Calculated properties

MS2 run on cubic Be5Pt in F-43m, biaxial ε_∥ = -3.6%, (001) plane finished: strain-induced change in total energy = 35.97 meV/atom, average of the two in-plane principal stresses (tension taken as positive) = -19.02 GPa